{"compound": "NiAl", "space_group": "Pm-3m", "system": "(111) surface, 16.5 Å slab, relaxed in the 1×1 cell, cut between atomic planes 0.83 Å apart, with Ni outermost on one side and Al on the other", "method": "r2SCAN", "work function Φ (on the side cut with Ni outermost) [eV]": 4.5, "work function Φ (on the side cut with Al outermost) [eV]": 4.4}
{"compound": "gas-phase ion-pair dissociation e⁻ + BH2Br → BH2⁺ + Br⁻ + e⁻", "method": "r2SCAN-D4//ωB97X-D3(BJ)", "remark": "not checked against measurements", "minimum energy thermochemically required for the reaction at 0 K [eV]": 9.72}
{"compound": "clean Si(001)-2x1 with its in-plane lattice constant changed by +1.5%", "system": "reaction Al (adatom) + Si (top layer) → Al (top layer) + Si (adatom) (an adatom's exchange into the top layer), cell cross-section 2.44 nm² parallel to the surface", "method": "rev-vdW-DF2//r2SCAN+rVV10", "remark": "not checked against measurements; a bare dimer is flat rather than buckled in some state; on this stretched face a flat dimer may be lower", "energy change of the reaction [eV]": 0.46, "reaction energy to the product at the most stable site found [eV]": 0.24}
{"compound": "cleavage of free SiH3(NSi2H6)⁺ into SiH2(NSi2H6) and H with the charge retained on the H fragment", "method": "ωB97M-V//ωB97X-D3(BJ)", "remark": "not checked against measurements", "E_diss at 0 K [eV]": 8.21}
{"compound": "β-Si3N4", "space_group": "P6_3/m", "system": "defect pair of a P atom occupying a Si lattice site and H at an interstitial site, -1 charge state, S = 1/2, symmetry close to C1", "method": "r2SCAN on HSE06 geometries", "remark": "this charge is never the stable one", "combined contribution of all hydrogen atoms to the net spin magnetisation [electrons]": 0.00, "combined contribution of all nitrogen atoms to the net spin magnetisation [electrons]": 0.32, "combined contribution of all phosphorus atoms to the net spin magnetisation [electrons]": 0.59, "combined contribution of all silicon atoms to the net spin magnetisation [electrons]": 0.10}
{"compound": "the gas-phase reaction [Ti(CF3)4]2 → 2 Ti(CF3)4", "method": "a collision-limit estimate on ωB97M(2)//PBE0-D3(BJ)", "remark": "not checked against measurements; the functionals disagree widely; a species has a lower, rearranged form", "upper-limit estimate of log10(k_∞ / s⁻¹) at T = 200 °C": -2.3, "upper-limit estimate of log10(k_∞ / s⁻¹) at T = 300 °C": 1.9, "upper-limit estimate of log10(k_∞ / s⁻¹) at T = 400 °C": 4.8}
{"compound": "wurtzite GaN with Lu on 8.33% of the cation sites", "system": "stress-free, one quasi-random Ga44Lu4N48 cell", "method": "r2SCAN+rVV10", "remark": "not checked against measurements", "clamped static relative permittivity perpendicular to the c axis": 9.82, "low-frequency dielectric constant for E ∥ c, clamped cell": 11.11}
{"compound": "antipolar orthorhombic (Pbca) HfO2 with La on 6.25% of the cation sites and compensating vacancies on 1.56% of the O sites", "system": "stress-free, one quasi-random Hf30La2O63 cell", "method": "PBEsol", "remark": "not checked against measurements", "short lattice constant of the pseudocubic cell [Å]": 5.020, "length of the middle pseudocubic axis [Å]": 5.091, "length of the longest pseudocubic cell edge [Å]": 5.247}
{"compound": "Cl–Si(100)(2×1) with one Si–Cl bond per dimer atom", "system": "surface Si atom (bonded to Cl and 2 Si, and to C of the adsorbate; 1.8 Å below the adsorbate-free surface's top heavy atom; one of 2 alike) beside reacted C2H4 (inserted into a surface Si-Si bond), 0.85 nm⁻² coverage", "method": "r2SCAN ΔSCF on r2SCAN+rVV10 geometries", "remark": "other products may be lower", "E_B(Si 2p3/2) (adsorbate-free surface E_vac = 0, calibrated to one experimental line) [eV]": 105.85, "Si 2p3/2 core-level shift with respect to the substrate line [eV]": 0.92, "Si 2p3/2 XPS shift due to initial-state effects, measured from the substrate's own peak [eV]": 0.46, "final-state (screening) contribution to the Si 2p3/2 binding energy shift from the substrate line [eV]": 0.46}
{"compound": "CeO2", "space_group": "Fm-3m", "system": "fluorite structure, uniaxial tension along [110], all other stress components relaxed", "method": "r2SCAN", "d(Ce–O) of the most stretched bond at tensile strain ε = 12.5% [Å]": 2.544}
{"compound": "cubic In2O3", "system": "N at an interstitial site, lowest-energy configuration for each charge state", "method": "r2SCAN", "remark": "not checked against measurements", "trace of the relaxation volume tensor for q = +3, E_F at the VBM [Å^3]": 17.5, "Ω_rel for q = +3 with E_F at the conduction-band minimum [Å^3]": 33.7, "biaxial strain coefficient of the defect formation energy ((001) plane, tensile positive), lowest value over all orientations, charge state +3, Fermi energy at the valence-band edge [meV/%]": -225, "maximum dE_f/dε over defect orientations for biaxial tensile strain in the (001) plane, q = +3, E_F at the VBM [meV/%]": -139, "strain derivative of the defect formation energy for uniaxial stress along [110] (tensile strain positive), charge state +3, E_F at the VBM, minimum over defect orientations [meV/%]": -77, "maximum strain derivative of the defect formation energy over orientations, uniaxial tension along [110], charge state +3, Fermi level at the VBM [meV/%]": -39}
{"compound": "gaseous S3", "system": "name: trisulfur", "method": "binary-encounter-Bethe (BEB) theory on Hartree-Fock orbitals with an ωB97M-V threshold", "remark": "not checked against measurements", "electron energy E_max at peak ionization cross section [eV]": 62}
{"compound": "alpha-Al2O3", "space_group": "R-3c", "system": "P on O's site", "method": "r2SCAN with HSE06 band edges", "remark": "this method missed its lab check on levels", "zero-phonon line energy E_ZPL for capture of a hole by the defect with charge -1 [eV]": 4.60, "Franck-Condon shift d_FC for capture of a hole by a center of charge -1 [eV]": 1.18, "average phonon energy for hole capture in charge state -1 [meV]": 86, "lower-bound estimate of the Huang–Rhys parameter S for hole trapping in charge state -1": 13.8, "ΔE_b (classical, nonradiative hole capture, q = -1) [eV]": 2.48, "emission linewidth at room temperature for hole capture by the -1 charge state [eV]": 0.78}
{"compound": "Si30C10O55H30 supercell representing OSG (SiCOH) with 1 terminal methyl per 3 Si", "system": "one H2 molecule, most favorable site in one cell, center to nearest glass atom 2.77 Å before insertion, shortest contact after insertion 2.82 Å for H–H, no thermal motion", "method": "r2SCAN+rVV10", "remark": "the glass is a bond-switching model", "guest harm. vib. freq. (highest, glass fixed) [1/cm]": 4360, "2nd largest harmonic wavenumber of the guest species with the host immobilized [1/cm]": 230, "harmonic wavenumber ν̃ of the 3rd highest guest mode in a rigid glass matrix [1/cm]": 200, "4th highest harmonic eigenfrequency of the guest with the glass immobilised [1/cm]": 120, "5th highest harmonic eigenfrequency of the guest with the glass immobilised [1/cm]": 120}
{"compound": "Ta6Zn7", "space_group": "R-3m", "system": "r2SCAN structure", "method": "r2SCAN", "ballistic conductance per unit area across the (0001) plane [×10¹⁵ S/m²]": 0.292, "ballistic conductance per unit area across the (10-10) plane [×10¹⁵ S/m²]": 0.216, "ballistic conductance per unit area across the (11-20) plane [×10¹⁵ S/m²]": 0.215, "ballistic conductance per unit area across the (10-11) plane [×10¹⁵ S/m²]": 0.221}
{"compound": "a-InGaZnO4 (cooling rate 270 K/ps)", "system": "metal with a share of the trapped electrons at an O vacancy (charge 0)", "method": "r2SCAN ΔSCF", "remark": "not checked against measurements; a learned potential made the glass; some sites aren't minima in HSE06; some sites include a lasting rearrangement of the glass", "mean In 3d core-level binding-energy shift over 28 In sites (relative to the In mean in the defect-free film) [eV]": -0.22, "In 3d XPS binding-energy shift from the element's average in the defect-free film (lowest of 28 sites occupied by In) [eV]": -0.76, "highest In 3d core-level shift among 28 In sites, relative to the mean In 3d binding energy of the defect-free film [eV]": 0.35, "dispersion (1 s.d.) of indium 3d core-level shifts among the 28 such sites occupied by indium [eV]": 0.26, "mean In 3d binding energy of the 5 sites bound to 3 O minus that of all In atoms in the defect-free film [eV]": -0.07, "mean In 3d binding energy of the 16 sites bound to 4 O minus that of all In atoms in the defect-free film [eV]": -0.29}
{"compound": "B1 LaSe", "method": "PBEsol + Boltzmann transport with electron-phonon scattering", "remark": "the same calculation in r2SCAN missed its lab check on Hall coefficients for a constant mean free path; without dispersion, so weakly bound layers or chains may lie too far apart", "low-field ordinary Hall constant at 295 K (positive if hole-like) [×10⁻¹⁰ m³/C]": -3.20, "phonon-limited Hall mobility μ_H at 295 K [cm²/Vs]": 18}
{"compound": "zinc-blende InP", "space_group": "F-43m", "system": "In-site vacancy, N↑ − N↓ equivalent to 1 μB at q = -2 and 0 μB at q = -3", "method": "r2SCAN", "remark": "such barriers missed their lab check, and real ones can be far lower", "ΔE_b for electron capture, q = -2 (classical, from potential energy curves along the configuration coordinate) [eV]": 0.00}
{"compound": "gas-phase reaction ReCp(CO)2(SMe2) → ReCp(CO)(SMe2) + CO", "method": "a collision-limit estimate on ωB97M-V//PBE0-D3(BJ)", "remark": "not checked against measurements", "upper-limit estimate of log10(k_∞ / s⁻¹) at T = 200 °C": -10.8, "upper-limit estimate of log10(k_∞ / s⁻¹) at T = 300 °C": -5.7, "upper-limit estimate of log10(k_∞ / s⁻¹) at T = 400 °C": -2.1}
{"compound": "aqueous-phase [Cu(C3H4N2)(H2O)5]2+", "system": "octahedral, doublet, ligand bound by 1 ring N, protonated at ring N; ligand, in any protonation state: pyrazole", "method": "ωB97M-V/SMD//B3LYP-D4 with no outer waters", "IAO net charge q(Cu) [e]": 1.45, "intrinsic atomic orbital charge on the pyrazole ligand [e]": 0.15, "average intrinsic atomic orbital (IAO) charge per coordinated water molecule [e]": 0.08, "highest IAO charge on any H atom [e]": 0.442, "integrated spin density on Cu": 0.78}
{"compound": "(0001) plane of low quartz (α-SiO2) with a silanol number of 9.7 OH/nm² (all geminal)", "system": "ordered monolayer of the aminosilane C10H17NSi (O-H* + R-SiMe2(NMe2) → O-SiMe2R* + HNMe2, R = phenyl), coverage 1.95 molecules nm⁻², 2 per surface cell", "method": "BEEF-vdW on rev-vdW-DF2 geometries", "remark": "this kind of calculation missed its lab check; such changes were mostly too negative", "change in work function after coating, taken as the vacuum-level step with band bending neglected [eV]": -0.91}
{"compound": "bare (001) face of tetragonal-phase SrTiO3, terminated by a SrO plane", "system": "etch step *OH + *OH → *O + H2O(g) (H2O forming from OH and a neighbouring OH; once the site has reacted with 2 HBr), simulation cell with a 1.21 nm² cross-section parallel to the surface", "method": "ωB97M-V//r2SCAN+rVV10", "remark": "not checked against measurements; a higher saddle may lie on the way; the initial surface may have a lower form; the product is barely a minimum; the saddle covers only a later part of the step; the saddle covers only part of the step", "reverse reaction barrier with the products still adsorbed [eV]": 0.05}
{"compound": "Ti substituting for Ru at the Σ3 (111)[1-10] symmetric tilt grain boundary in CsCl-type RuAl", "system": "3.24 solute atoms per nm²", "method": "LAK + Landauer transport", "remark": "the same calculation in r2SCAN missed its lab check on pure metals' clean boundaries; may not be converged", "solute-induced increase in specific grain boundary resistance [fΩ m²]": 0.82, "specific resistance (resistance × area) [fΩ m²]": 2.35, "average probability of electron reflection [%]": 76.6, "Landauer conductance per unit cross-sectional area [×10¹⁵ S/m²]": 0.3255}
{"compound": "the aqueous cleavage of the Si-Si bond of SiH(SiH3)2-SiH3 (a cluster model of silicon) by H3PO4", "system": "3 further explicit waters, etchant at 1 mol/L, direct path with no adduct", "method": "ωB97M-V/SMD//B3LYP-D4", "remark": "this method missed its lab check", "Gibbs free energy barrier at 25 °C (largest rise from the reactants or any preceding minimum) [kJ/mol]": 146.4, "lg(k/s⁻¹) per bond from Eyring theory at 25 °C and c(etchant) = 1 mol/L": -12.9, "log_10 of the per-bond second-order Eyring rate constant (M⁻¹ s⁻¹) at 25 °C in the dilute limit": -12.9}